Simulation summary

| Compound | Method | Volume [Å³/atom] |
|---|---|---|
| tetragonal Sr2FeReO6 | PET-OMat-S (machine-learned potential) | 12.9 |